Computed values

According to r²SCAN-D4//ωB97X-D3(BJ), the gas-phase dissociative electron attachment e⁻ + SeH(OMe) → SeH⁻ + OCH3 (remark: not checked against measurements) has a thermochemical onset at 0 K of -0.16 eV.

According to PBE0-D3(BJ)//ωB97X-D3(BJ), the gas-phase dissociative ionization e⁻ + SbH2(SiMe3) → SbH(SiMe3) + H⁺ + 2 e⁻ (remark: not checked against measurements) has a thermochemical onset at 0 K of 16.34 eV.

At the B2GP-PLYP-D3(BJ)//ωB97X-D3(BJ) level, electron-induced heterolytic cleavage of gas-phase AlS into the Al cation and the S anion (remark: not checked against measurements) shows a thermochemical onset at 0 K of 8.02 eV.

According to CCSD(T)//ωB97X-D3(BJ), the gas-phase dissociative electron attachment e⁻ + SiClBr2 → SiClBr + Br⁻ (remark: not checked against measurements) has a thermochemical onset at 0 K of -1.17 eV.

According to ωB97M-V//ωB97X-D3(BJ), dissociative electron attachment to gas-phase MoO(NH₂) forming NH₂⁻ and MoO (remark: not checked against measurements) has a thermochemical onset at 0 K of 3.34 eV.

At the ωB97M-V//ωB97X-D3(BJ) level, the gas-phase dissociative ionization e⁻ + Ru(OH)3 → Ru(OH)2 + OH⁺ + 2 e⁻ (remark: not checked against measurements) shows a thermochemical onset at 0 K of 16.02 eV.

At the CCSD(T)//ωB97X-D3(BJ) level, the gas-phase dissociative electron attachment e⁻ + tBuCOOH → tBu⁻ + HOCO (parent molecule: pivalic acid) (remark: not checked against measurements) shows a thermochemical onset at 0 K of 3.92 eV.

At the PBE0-D3(BJ)//ωB97X-D3(BJ) level, the dipolar dissociation (DD) channel e⁻ + IrBr₃ → Br⁻ + [IrBr₂]⁺ + e⁻ (gas phase) (remark: not checked against measurements; a ground state's spin is unsure) shows a thermochemical onset at 0 K of 8.34 eV.

According to r²SCAN-D4//ωB97X-D3(BJ), the gas-phase dissociative electron attachment e⁻ + BH2(NMe2) → BH2⁻ + NMe2 (remark: not checked against measurements; a ground state's spin is unsure) has a thermochemical onset at 0 K of 4.84 eV.

At the r²SCAN-D4//ωB97X-D3(BJ) level, the gas-phase dissociative ionization e⁻ + BMe3(AsH3) → BMe3⁺ + AsH3 + 2 e⁻ (remark: not checked against measurements) shows a thermochemical onset at 0 K of 9.51 eV.

According to ωB97M-V//ωB97X-D3(BJ), F-atom loss on electron ionization of gaseous CF₃CH=CF₂ (products: CF₂CHCF₂⁺ + F + 2 e⁻) (parent molecule: 1,1,3,3,3-pentafluoropropene) has a thermochemical onset at 0 K of 12.39 eV.

According to PBE0-D3(BJ)//ωB97X-D3(BJ), the gas-phase dissociative ionization e⁻ + ZnH(OiPr) → Zn(OiPr)⁺ + H + 2 e⁻ (remark: not checked against measurements) has a thermochemical onset at 0 K of 11.33 eV.

According to r²SCAN-D4//ωB97X-D3(BJ), the gas-phase dissociative electron attachment e⁻ + MoO2EtCl → MoO2Et⁻ (rearranged) + Cl (remark: not checked against measurements) has a thermochemical onset at 0 K of 1.81 eV.

According to CCSD(T)//ωB97X-D3(BJ), the dipolar dissociation (DD) channel e⁻ + TaO(NH₂)₂ → O⁻ + [Ta(NH₂)₂]⁺ + e⁻ (gas phase) (remark: not checked against measurements; a ground state's spin is unsure) has a thermochemical onset at 0 K of 13.38 eV.

At the PBE0-D3(BJ)//ωB97X-D3(BJ) level, the gas-phase dissociative ionization e⁻ + GeH2(OMe) → GeH(OMe) + H⁺ + 2 e⁻ (remark: not checked against measurements) shows a thermochemical onset at 0 K of 15.41 eV.

At the ωB97M-V//ωB97X-D3(BJ) level, the dipolar dissociation (DD) channel e⁻ + TaO₂Cl → Cl⁻ + [TaO₂]⁺ + e⁻ (gas phase) (remark: not checked against measurements) shows a thermochemical onset at 0 K of 9.66 eV.